Calculated properties

triclinic Ag$_4$Ta$_2$AsPO$_{12}$ in P1, triclinic by HSE06 (remark: doubtful: it includes the strain energy of another functional's geometry) → energy of mixing ΔE$_{mix}$ (reference states: Ag$_2$TaAsO$_6$ and Ag$_2$TaPO$_6$, both in space group P-1) 2.947 meV atom⁻¹